[PBEsol+DMFT] Mn₂Co₂Ni₂Au₂N (Fmmm): largest lasting moment of a d shell in the paramagnet = 3.439 μB, largest instantaneous moment of a d shell = 3.627 μB
[PBEsol+DMFT] RhAl6Ge2 (P-62m), (10-10) surface, 5.8 Å film: largest lasting moment of a d shell in the paramagnet = 0.041 μB, largest instantaneous moment of a d shell = 1.103 μB, mass enhancement of the quasiparticles = 1.010
[r2SCAN meta-GGA] (101̄0)-oriented SrAu₂In surface (P6₃/mmc), thickness t = 4.1 Å: surface energy = 0.9 J/m²
[GGA-PBEsol] (100)-oriented YZnRhGe₂ surface (I4̄m2), thickness t = 8.0 Å: surface energy = 1.5 J/m²
[PBEsol+D3(BJ)] Ca₂MgSe₃ (Immm) (remark: doubtful: it includes the strain energy of another functional's geometry): formation energy = -1.8 eV per atom
[HSE12s] (112̄0)-oriented Hf₃ZrN₃ surface (R3m), thickness t = 8.0 Å (remark: doubtful: it includes the strain energy of another functional's geometry): surface energy = 2.5 J/m²
[r2SCAN meta-GGA] (100)-oriented Zr₂IrZn surface (P2₁/m), thickness t = 10.1 Å: surface energy = 1.6 J/m²
[GGA-PBEsol] (110)-oriented Co₃Pt₅ surface (P4/mmm), thickness t = 5.7 Å: net magnetic moment = 1.0 μB per atom
[HSE12s] MgZr₃ (Pmmn): calculated band gap = 0.0 eV
[GGA-PBEsol] (101)-oriented CuAl₂Se₄ surface (I4̄2m), thickness t = 14.3 Å: surface energy = 0.6 J/m²
[HSE06+D3] Hf₂ZrS₄Te₂ (C2/m), 2D sheet, thickness of 2 layers: calculated smallest direct gap = 0.775 eV
[GGA-PBEsol] Rh2Pt (Pnma) (remark: without LO-TO splitting): highest zone-center phonon frequency = 229 cm⁻¹
[r2SCAN meta-GGA] Ga4BAs4Sb (R3m), neutral B vacancy, 40-atom cell: calculated gap between filled and empty levels = 0.000 eV
[GGA-PBEsol] Al₈PAs₃Sb₄ (Pm), neutral V_{Al} defect (site 5 of 8), 32-site supercell, all Δμ = 0 relative to the elemental phases: formation energy = 2.3 eV
[GGA-PBEsol] ordered Ge₀.₁₂₅Si₀.₈₇₅ (P2/c), neutral Geᵢ defect, 32-site supercell, μ_Si at the Si-rich limit: formation energy = 3.1 eV
[r2SCAN meta-GGA] Sr₂NiPoO₆ (C2/m): lattice constant a = 9.793 Å, lattice constant b = 5.653 Å, lattice constant c = 5.717 Å
[r2SCAN meta-GGA] Ga₃Al₁₉In₂Sb₂₄ (P31m), middle dopant–dopant configuration: interaction energy of the pair (negative for attraction) = -0.031 eV
[PET-OMat-S (machine-learned potential)] wurtzite-derived magnesium germanium nitride, Pd_{Ge} defect, 1 out of 8: substitution energy = 5.3 eV
[HSE06 hybrid DFT] MgCu₉In₂ (C2/m), neutral In_{Cu} defect (site 3 of 3), 36-atom supercell: density of states within about 0.4 eV of the Fermi level = 0.295 states/eV per atom
[GGA-PBEsol] Ca2Pt2In (C2/c), (100) surface, 19.3 Å film: surface energy = 1.1 J/m²
[r2SCAN meta-GGA] Pd₈SbSe₂ (C2/m): density of states within about 0.4 eV of the Fermi level = 0.504 states/eV per atom
[HSE12s] Ti₂RhN (R3̄m): density of states within about 0.4 eV of the Fermi level = 0.513 states/eV per atom
[r²SCAN+rVV10] ScFeAl (Amm2), neutral V_{Sc} defect (next to 5 Al, 7 Fe and 4 Sc), 36-site supercell, all Δμ = 0 relative to the elemental phases (remark: doubtful: it includes the strain energy of another functional's geometry): formation energy = 3.2 eV
[r²SCAN+D3(BJ)] Y4Zr3O12 (P-1), H substituting for O (site 1 of 6), 1 in 24: calculated widest gap near the Fermi level = 3.640 eV, calculated gap between filled and empty levels = 0.896 eV
[r2SCAN meta-GGA] (110)-oriented CoPdNi₂ surface (P4/mmm), thickness t = 5.4 Å: mean distance to the nearest neighbour = 2.431 Å, distance between the film's outermost nuclei = 3.959 Å, shortest distance between two atoms = 2.354 Å
[r2SCAN meta-GGA] Zr₅CN₄ (Immm), neutral Bᵢ defect, 30-site supercell, all Δμ = 0 relative to the elemental phases: formation energy = 4.1 eV
[r2SCAN meta-GGA] Ta₂W₄Mo (Cm), neutral Mo_{Ta} defect (next to 1 Mo, 2 Ta and 5 W), 28-atom supercell: density of states within about 0.4 eV of the Fermi level = 0.403 states/eV per atom
[r2SCAN meta-GGA] Sr6TeS4Se (C2/m): volume = 30 Å³ per atom
[HISS] (110)-oriented TaMoNiAl surface (F4̄3m), thickness t = 10.8 Å (remark: doubtful: it includes the strain energy of another functional's geometry): surface energy = 2.6 J/m²
[r2SCAN meta-GGA] Ga2Al3BAs6 (Pm), neutral Ga vacancy (site 1 of 2), 24-atom cell, from the pure elements (remark: doubtful: the cell, or its vacuum, may be too small for this result): formation energy = 2.7 eV
[HSE06 hybrid DFT] FePd₂Zn, (110)-cut slab, thickness of about 8 Å, with substitution of the outermost Zn by Ag: work function = 4.4 eV
[r2SCAN meta-GGA] Sr₂CuGe₂O₇ (P4̄2₁m): volume = 15 Å³ per atom